Simulation summary

a-In-Ga-O (cation ratio In:Ga = 3:1), hydroxyl's H at an O vacancy holding two H (charge +2) / LAK on r2SCAN geometries (remark: such values missed their lab check, which had only other elements; a learned potential made the glass; some sites include a lasting rearrangement of the glass) / avg. absolute ²H QCC (C_Q, 4 sites) 0.239 MHz / ²H nuclear quadrupole coupling constant C_Q (absolute value, minimum over 4 sites) 0.199 MHz / ²H nuclear quadrupole coupling constant C_Q (absolute value, maximum over 4 sites) 0.289 MHz / ²H C_Q magnitude std. dev. (1σ, 4 sites) 0.040 MHz
amorphous 3:1:2 indium-gallium-zinc oxide, H on metal at an O vacancy holding two H (charge 0) / LAK on r2SCAN geometries (remark: such values missed their lab check, which had only other elements; a learned potential made the glass; some sites include a lasting rearrangement of the glass) / avg. absolute ²H QCC (C_Q, 10 sites) 0.061 MHz / ²H nuclear quadrupole coupling constant C_Q (absolute value, minimum over 10 sites) 0.038 MHz / ²H nuclear quadrupole coupling constant C_Q (absolute value, maximum over 10 sites) 0.091 MHz / ²H C_Q magnitude std. dev. (1σ, 10 sites) 0.015 MHz
amorphous 1:1:2 indium-gallium-zinc oxide, hydroxyl's H at interstitial H (charge +1) / r2SCAN (remark: such values missed their lab check, which had only other elements; a learned potential made the glass; some sites include a lasting rearrangement of the glass) / absolute ²H quadrupole coupling constant C_Q, averaged over the 6 sites where the attached O is coordinated by 1 In and 2 Zn 0.247 MHz
InGaZnO₄ with an amorphous structure, H on metal at an O vacancy holding one H (charge +1) / LAK on r2SCAN geometries (remark: such values missed their lab check, which had only other elements; a learned potential made the glass; some sites aren't minima in HSE06; some sites include a lasting rearrangement of the glass) / avg. absolute ²H QCC (C_Q, 48 sites) 0.058 MHz / ²H nuclear quadrupole coupling constant C_Q (absolute value, minimum over 48 sites) 0.027 MHz / ²H nuclear quadrupole coupling constant C_Q (absolute value, maximum over 48 sites) 0.080 MHz / ²H C_Q magnitude std. dev. (1σ, 48 sites) 0.014 MHz / size of the quadrupole coupling C_Q of ²H (mean over the 4 sites where it's bonded to 1 Ga) 0.075 MHz / size of the quadrupole coupling C_Q of ²H (mean over the 8 sites where it's bonded to 1 Ga and 1 Zn) 0.065 MHz
amorphous 1:3:2 indium-gallium-zinc oxide, H on metal at an O vacancy holding one H (charge +1) / r2SCAN (remark: such values missed their lab check, which had only other elements; a learned potential made the glass) / avg. absolute ²H QCC (C_Q, 17 sites) 0.061 MHz / ²H nuclear quadrupole coupling constant C_Q (absolute value, minimum over 17 sites) 0.032 MHz / ²H nuclear quadrupole coupling constant C_Q (absolute value, maximum over 17 sites) 0.089 MHz / ²H C_Q magnitude std. dev. (1σ, 17 sites) 0.014 MHz / size of the quadrupole coupling C_Q of ²H (mean over the 4 sites where it's bonded to 2 Ga) 0.066 MHz / size of the quadrupole coupling C_Q of ²H (mean over the 4 sites where it's bonded to 1 Ga and 1 Zn) 0.076 MHz
a-In-Ga-O (cation ratio In:Ga = 2:1), hydroxyl's H at interstitial H (charge +1) / LAK on r2SCAN geometries (remark: such values missed their lab check, which had only other elements; a learned potential made the glass; some sites include a lasting rearrangement of the glass) / avg. absolute ²H QCC (C_Q, 8 sites) 0.212 MHz / ²H nuclear quadrupole coupling constant C_Q (absolute value, minimum over 8 sites) 0.152 MHz / ²H nuclear quadrupole coupling constant C_Q (absolute value, maximum over 8 sites) 0.274 MHz / ²H C_Q magnitude std. dev. (1σ, 8 sites) 0.046 MHz / size of the quadrupole coupling C_Q of ²H (mean over the 3 sites where its O is bonded to 3 In) 0.213 MHz / absolute ²H quadrupole coupling constant C_Q, averaged over the 3 sites where the attached O is coordinated by 1 In and 2 Ga 0.210 MHz
amorphous In-Ga-Zn oxide (In:Ga:Zn = 10:1:1), hydroxyl's H at interstitial H (charge -1; with two electrons trapped on metals) / HSE06 on r2SCAN geometries (remark: such values missed their lab check, which had only other elements; a learned potential made the glass; most sites may ionize in a larger cell; some sites aren't minima in HSE06; most sites include a lasting rearrangement of the glass; most sites are probably less stable than at charge +1) / size of the quadrupole coupling C_Q of ²H (mean over the 7 sites where its O is bonded to 3 In) 0.260 MHz
amorphous 2:1:2 indium-gallium-zinc oxide, H on metal at an O vacancy holding one H (charge +1) / LAK on r2SCAN geometries (remark: such values missed their lab check, which had only other elements; a learned potential made the glass; some sites include a lasting rearrangement of the glass) / avg. absolute ²H QCC (C_Q, 12 sites) 0.061 MHz / ²H nuclear quadrupole coupling constant C_Q (absolute value, minimum over 12 sites) 0.039 MHz / ²H nuclear quadrupole coupling constant C_Q (absolute value, maximum over 12 sites) 0.091 MHz / ²H C_Q magnitude std. dev. (1σ, 12 sites) 0.017 MHz
amorphous 5:1:6 indium-gallium-zinc oxide, hydroxyl's H at an O vacancy holding two H (charge +2) / HSE06 on r2SCAN geometries (remark: such values missed their lab check, which had only other elements; a learned potential made the glass; some sites include a lasting rearrangement of the glass) / avg. absolute ²H QCC (C_Q, 4 sites) 0.155 MHz / ²H nuclear quadrupole coupling constant C_Q (absolute value, minimum over 4 sites) 0.112 MHz / ²H nuclear quadrupole coupling constant C_Q (absolute value, maximum over 4 sites) 0.180 MHz / ²H C_Q magnitude std. dev. (1σ, 4 sites) 0.030 MHz
a-In-Ga-O (cation ratio In:Ga = 1:5), H on metal at interstitial H (charge -1) / r2SCAN (remark: such values missed their lab check, which had only other elements; a learned potential made the glass; some sites include a lasting rearrangement of the glass; most sites probably have a lower form) / avg. absolute ²H QCC (C_Q, 8 sites) 0.062 MHz / ²H nuclear quadrupole coupling constant C_Q (absolute value, minimum over 8 sites) 0.041 MHz / ²H nuclear quadrupole coupling constant C_Q (absolute value, maximum over 8 sites) 0.085 MHz / ²H C_Q magnitude std. dev. (1σ, 8 sites) 0.016 MHz
amorphous 2:2:1 indium-gallium-zinc oxide, hydroxyl's H at interstitial H (charge -1; with two electrons trapped on metals) / LAK on r2SCAN geometries (remark: such values missed their lab check, which had only other elements; a learned potential made the glass; some sites may ionize in a larger cell; some sites aren't minima in HSE06; some sites include a lasting rearrangement of the glass; most sites are probably less stable than at charge +1) / absolute ²H quadrupole coupling constant C_Q, averaged over the 5 sites where the attached O is coordinated by 2 In and 1 Zn 0.232 MHz / size of the quadrupole coupling C_Q of ²H (mean over the 6 sites where its O is bonded to 3 In) 0.216 MHz / absolute ²H quadrupole coupling constant C_Q, averaged over the 4 sites where the attached O is coordinated by 1 In and 1 Ga 0.248 MHz / size of the quadrupole coupling C_Q of ²H (mean over the 4 sites where its O is bonded to 1 In, 1 Ga and 1 Zn) 0.253 MHz
a-Ga-Zn-O (cation ratio Ga:Zn = 1:5), hydroxyl's H at interstitial H (charge -1; with two electrons trapped on metals) / r2SCAN (remark: such values missed their lab check, which had only other elements; a learned potential made the glass; some sites may ionize in a larger cell; most sites include a lasting rearrangement of the glass; most sites are probably less stable than at charge +1) / avg. absolute ²H QCC (C_Q, 8 sites) 0.237 MHz / ²H nuclear quadrupole coupling constant C_Q (absolute value, minimum over 8 sites) 0.158 MHz / ²H nuclear quadrupole coupling constant C_Q (absolute value, maximum over 8 sites) 0.287 MHz / ²H C_Q magnitude std. dev. (1σ, 8 sites) 0.041 MHz
a-In-Zn-O (cation ratio In:Zn = 1:5), H on metal at interstitial H (charge -1) / r2SCAN (remark: such values missed their lab check, which had only other elements; a learned potential made the glass; most sites probably have a lower form) / avg. absolute ²H QCC (C_Q, 8 sites) 0.058 MHz / ²H nuclear quadrupole coupling constant C_Q (absolute value, minimum over 8 sites) 0.047 MHz / ²H nuclear quadrupole coupling constant C_Q (absolute value, maximum over 8 sites) 0.077 MHz / ²H C_Q magnitude std. dev. (1σ, 8 sites) 0.011 MHz
amorphous Ga-Zn oxide (Ga:Zn = 5:1), hydroxyl's H at interstitial H (charge -1; with two electrons trapped on metals) / LAK on r2SCAN geometries (remark: such values missed their lab check, which had only other elements; a learned potential made the glass; some sites may ionize in a larger cell; some sites include a lasting rearrangement of the glass; most sites are probably less stable than at charge +1) / avg. absolute ²H QCC (C_Q, 8 sites) 0.279 MHz / ²H nuclear quadrupole coupling constant C_Q (absolute value, minimum over 8 sites) 0.262 MHz / ²H nuclear quadrupole coupling constant C_Q (absolute value, maximum over 8 sites) 0.301 MHz / ²H C_Q magnitude std. dev. (1σ, 8 sites) 0.013 MHz / size of the quadrupole coupling C_Q of ²H (mean over the 4 sites where its O is bonded to 2 Ga) 0.275 MHz / absolute ²H quadrupole coupling constant C_Q, averaged over the 3 sites where the attached O is coordinated by 1 Ga and 1 Zn 0.289 MHz
a-Ga-Zn-O (cation ratio Ga:Zn = 2:1), H on metal at an O vacancy holding one H (charge +1) / LAK on r2SCAN geometries (remark: such values missed their lab check, which had only other elements; a learned potential made the glass; some sites include a lasting rearrangement of the glass) / avg. absolute ²H QCC (C_Q, 6 sites) 0.076 MHz / ²H nuclear quadrupole coupling constant C_Q (absolute value, minimum over 6 sites) 0.055 MHz / ²H nuclear quadrupole coupling constant C_Q (absolute value, maximum over 6 sites) 0.099 MHz / ²H C_Q magnitude std. dev. (1σ, 6 sites) 0.015 MHz
amorphous 4:2:3 indium-gallium-zinc oxide, hydroxyl's H at interstitial H (charge -1; with two electrons trapped on metals) / LAK on r2SCAN geometries (remark: such values missed their lab check, which had only other elements; a learned potential made the glass; most sites may ionize in a larger cell; some sites include a lasting rearrangement of the glass; most sites are probably less stable than at charge +1) / absolute ²H quadrupole coupling constant C_Q, averaged over the 5 sites where the attached O is coordinated by 2 In and 1 Zn 0.233 MHz / size of the quadrupole coupling C_Q of ²H (mean over the 3 sites where its O is bonded to 3 In) 0.222 MHz / absolute ²H quadrupole coupling constant C_Q, averaged over the 4 sites where the attached O is coordinated by 1 In and 2 Zn 0.252 MHz
a-Ga-Zn-O (cation ratio Ga:Zn = 1:2), H on metal at interstitial H (charge -1) / HSE06 on r2SCAN geometries (remark: such values missed their lab check, which had only other elements; a learned potential made the glass; some sites include a lasting rearrangement of the glass; most sites probably have a lower form) / avg. absolute ²H QCC (C_Q, 8 sites) 0.061 MHz / ²H nuclear quadrupole coupling constant C_Q (absolute value, minimum over 8 sites) 0.042 MHz / ²H nuclear quadrupole coupling constant C_Q (absolute value, maximum over 8 sites) 0.079 MHz / ²H C_Q magnitude std. dev. (1σ, 8 sites) 0.010 MHz
a-Ga-Zn-O (cation ratio Ga:Zn = 1:1), H on metal at interstitial H (charge -1) / r2SCAN (remark: such values missed their lab check, which had only other elements; a learned potential made the glass; some sites include a lasting rearrangement of the glass; most sites probably have a lower form) / avg. absolute ²H QCC (C_Q, 8 sites) 0.057 MHz / ²H nuclear quadrupole coupling constant C_Q (absolute value, minimum over 8 sites) 0.034 MHz / ²H nuclear quadrupole coupling constant C_Q (absolute value, maximum over 8 sites) 0.079 MHz / ²H C_Q magnitude std. dev. (1σ, 8 sites) 0.016 MHz
amorphous 1:2:1 indium-gallium-zinc oxide, H on metal at an O vacancy holding one H (charge +1) / LAK on r2SCAN geometries (remark: such values missed their lab check, which had only other elements; a learned potential made the glass; some sites include a lasting rearrangement of the glass) / avg. absolute ²H QCC (C_Q, 12 sites) 0.070 MHz / ²H nuclear quadrupole coupling constant C_Q (absolute value, minimum over 12 sites) 0.045 MHz / ²H nuclear quadrupole coupling constant C_Q (absolute value, maximum over 12 sites) 0.092 MHz / ²H C_Q magnitude std. dev. (1σ, 12 sites) 0.015 MHz
amorphous 1:1:4 indium-gallium-zinc oxide, H on metal at an O vacancy holding two H (charge 0) / HSE06 on r2SCAN geometries (remark: such values missed their lab check, which had only other elements; a learned potential made the glass; some sites include a lasting rearrangement of the glass) / avg. absolute ²H QCC (C_Q, 8 sites) 0.062 MHz / ²H nuclear quadrupole coupling constant C_Q (absolute value, minimum over 8 sites) 0.046 MHz / ²H nuclear quadrupole coupling constant C_Q (absolute value, maximum over 8 sites) 0.092 MHz / ²H C_Q magnitude std. dev. (1σ, 8 sites) 0.015 MHz
amorphous 3:2:1 indium-gallium-zinc oxide, H on metal at an O vacancy holding two H (charge 0) / r2SCAN (remark: such values missed their lab check, which had only other elements; a learned potential made the glass) / avg. absolute ²H QCC (C_Q, 4 sites) 0.065 MHz / ²H nuclear quadrupole coupling constant C_Q (absolute value, minimum over 4 sites) 0.057 MHz / ²H nuclear quadrupole coupling constant C_Q (absolute value, maximum over 4 sites) 0.078 MHz / ²H C_Q magnitude std. dev. (1σ, 4 sites) 0.009 MHz
amorphous In-Zn oxide (In:Zn = 1:1), H on metal at an O vacancy holding one H (charge -1; with two electrons trapped on metals) / HSE06 on r2SCAN geometries (remark: such values missed their lab check, which had only other elements; a learned potential made the glass; most sites may ionize in a larger cell; some sites aren't minima in HSE06; most sites are probably less stable than at charge +1) / avg. absolute ²H QCC (C_Q, 5 sites) 0.057 MHz / ²H nuclear quadrupole coupling constant C_Q (absolute value, minimum over 5 sites) 0.041 MHz / ²H nuclear quadrupole coupling constant C_Q (absolute value, maximum over 5 sites) 0.075 MHz / ²H C_Q magnitude std. dev. (1σ, 5 sites) 0.015 MHz
amorphous In-Ga oxide (In:Ga = 1:2), H on metal at interstitial H (charge -1) / LAK on r2SCAN geometries (remark: such values missed their lab check, which had only other elements; a learned potential made the glass; some sites include a lasting rearrangement of the glass; most sites probably have a lower form) / avg. absolute ²H QCC (C_Q, 8 sites) 0.079 MHz / ²H nuclear quadrupole coupling constant C_Q (absolute value, minimum over 8 sites) 0.058 MHz / ²H nuclear quadrupole coupling constant C_Q (absolute value, maximum over 8 sites) 0.093 MHz / ²H C_Q magnitude std. dev. (1σ, 8 sites) 0.012 MHz
amorphous 2:1:1 indium-gallium-zinc oxide, H on metal at an O vacancy holding one H (charge +1) / r2SCAN (remark: such values missed their lab check, which had only other elements; a learned potential made the glass; some sites include a lasting rearrangement of the glass) / avg. absolute ²H QCC (C_Q, 20 sites) 0.052 MHz / ²H nuclear quadrupole coupling constant C_Q (absolute value, minimum over 20 sites) 0.021 MHz / ²H nuclear quadrupole coupling constant C_Q (absolute value, maximum over 20 sites) 0.084 MHz / ²H C_Q magnitude std. dev. (1σ, 20 sites) 0.018 MHz / size of the quadrupole coupling C_Q of ²H (mean over the 3 sites where it's bonded to 1 Ga and 1 Zn) 0.067 MHz / size of the quadrupole coupling C_Q of ²H (mean over the 3 sites where it's bonded to 2 In) 0.044 MHz
amorphous In-Ga-Zn oxide (In:Ga:Zn = 1:4:1), hydroxyl's H at interstitial H (charge +1) / HSE06 on r2SCAN geometries (remark: such values missed their lab check, which had only other elements; a learned potential made the glass; some sites include a lasting rearrangement of the glass) / avg. absolute ²H QCC (C_Q, 8 sites) 0.251 MHz / ²H nuclear quadrupole coupling constant C_Q (absolute value, minimum over 8 sites) 0.150 MHz / ²H nuclear quadrupole coupling constant C_Q (absolute value, maximum over 8 sites) 0.291 MHz / ²H C_Q magnitude std. dev. (1σ, 8 sites) 0.051 MHz
In₂O₃ with an amorphous structure, hydroxyl's H at interstitial H (charge +1) / r2SCAN (remark: such values missed their lab check, which had only other elements; a learned potential made the glass; some sites aren't minima in HSE06; some sites include a lasting rearrangement of the glass) / avg. absolute ²H QCC (C_Q, 16 sites) 0.239 MHz / ²H nuclear quadrupole coupling constant C_Q (absolute value, minimum over 16 sites) 0.108 MHz / ²H nuclear quadrupole coupling constant C_Q (absolute value, maximum over 16 sites) 0.298 MHz / ²H C_Q magnitude std. dev. (1σ, 16 sites) 0.050 MHz / size of the quadrupole coupling C_Q of ²H (mean over the 4 sites where its O is bonded to 2 In) 0.234 MHz / size of the quadrupole coupling C_Q of ²H (mean over the 11 sites where its O is bonded to 3 In) 0.237 MHz
amorphous 1:3:6 indium-gallium-zinc oxide, hydroxyl's H at interstitial H (charge +1) / HSE06 on r2SCAN geometries (remark: such values missed their lab check, which had only other elements; a learned potential made the glass; some sites aren't minima in HSE06; some sites include a lasting rearrangement of the glass) / avg. absolute ²H QCC (C_Q, 15 sites) 0.231 MHz / ²H nuclear quadrupole coupling constant C_Q (absolute value, minimum over 15 sites) 0.136 MHz / ²H nuclear quadrupole coupling constant C_Q (absolute value, maximum over 15 sites) 0.308 MHz / ²H C_Q magnitude std. dev. (1σ, 15 sites) 0.060 MHz / absolute ²H quadrupole coupling constant C_Q, averaged over the 3 sites where the attached O is coordinated by 1 Ga and 1 Zn 0.258 MHz / absolute ²H quadrupole coupling constant C_Q, averaged over the 3 sites where the attached O is coordinated by 1 In and 2 Zn 0.212 MHz
amorphous In-Ga-Zn oxide (In:Ga:Zn = 5:1:3), hydroxyl's H at an O vacancy holding two H (charge +2) / LAK on r2SCAN geometries (remark: such values missed their lab check, which had only other elements; a learned potential made the glass; some sites include a lasting rearrangement of the glass) / avg. absolute ²H QCC (C_Q, 4 sites) 0.231 MHz / ²H nuclear quadrupole coupling constant C_Q (absolute value, minimum over 4 sites) 0.194 MHz / ²H nuclear quadrupole coupling constant C_Q (absolute value, maximum over 4 sites) 0.275 MHz / ²H C_Q magnitude std. dev. (1σ, 4 sites) 0.035 MHz
amorphous 2:3:1 indium-gallium-zinc oxide, hydroxyl's H at interstitial H (charge +1) / r2SCAN (remark: such values missed their lab check, which had only other elements; a learned potential made the glass; some sites include a lasting rearrangement of the glass) / avg. absolute ²H QCC (C_Q, 8 sites) 0.249 MHz / ²H nuclear quadrupole coupling constant C_Q (absolute value, minimum over 8 sites) 0.192 MHz / ²H nuclear quadrupole coupling constant C_Q (absolute value, maximum over 8 sites) 0.279 MHz / ²H C_Q magnitude std. dev. (1σ, 8 sites) 0.029 MHz
amorphous Ga2O3, H on metal at an O vacancy holding one H (charge -1; with two electrons trapped on metals) / LAK on r2SCAN geometries (remark: such values missed their lab check, which had only other elements; a learned potential made the glass; some sites include a lasting rearrangement of the glass; most sites are probably less stable than at charge +1) / avg. absolute ²H QCC (C_Q, 12 sites) 0.080 MHz / ²H nuclear quadrupole coupling constant C_Q (absolute value, minimum over 12 sites) 0.059 MHz / ²H nuclear quadrupole coupling constant C_Q (absolute value, maximum over 12 sites) 0.105 MHz / ²H C_Q magnitude std. dev. (1σ, 12 sites) 0.013 MHz / size of the quadrupole coupling C_Q of ²H (mean over the 4 sites where it's bonded to 1 Ga) 0.084 MHz / size of the quadrupole coupling C_Q of ²H (mean over the 8 sites where it's bonded to 2 Ga) 0.078 MHz
a-In-Zn-O (cation ratio In:Zn = 5:1), H on metal at an O vacancy holding two H (charge 0) / r2SCAN (remark: such values missed their lab check, which had only other elements; a learned potential made the glass) / avg. absolute ²H QCC (C_Q, 4 sites) 0.040 MHz / ²H nuclear quadrupole coupling constant C_Q (absolute value, minimum over 4 sites) 0.026 MHz / ²H nuclear quadrupole coupling constant C_Q (absolute value, maximum over 4 sites) 0.051 MHz / ²H C_Q magnitude std. dev. (1σ, 4 sites) 0.011 MHz
amorphous In-Ga-Zn oxide (In:Ga:Zn = 2:1:3), H on metal at an O vacancy holding one H (charge +1) / r2SCAN (remark: such values missed their lab check, which had only other elements; a learned potential made the glass) / avg. absolute ²H QCC (C_Q, 6 sites) 0.052 MHz / ²H nuclear quadrupole coupling constant C_Q (absolute value, minimum over 6 sites) 0.036 MHz / ²H nuclear quadrupole coupling constant C_Q (absolute value, maximum over 6 sites) 0.066 MHz / ²H C_Q magnitude std. dev. (1σ, 6 sites) 0.012 MHz